SnO$_{2}$ (tin dioxide), freestanding sheet / HSE06@PBE / theoretical band gap E$_{g}$ 4.39 eV
InFeNAs (P3m1, trigonal) / DFT-PBEsol / theoretical band gap E$_{g}$ 0.00 eV
TaNbO5 (Pm) / HSE06@PBE / theoretical band gap E$_{g}$ 3.64 eV
ordered Sn$_{0.5}$Si$_{1.5}$GeC (Cm, monoclinic), +1% biaxial strain parallel to (001) / DFT-r2SCAN (remark: doubtful: the gap is so narrow that the bands may be crossed or inverted) / theoretical band gap E$_{g}$ 0.10 eV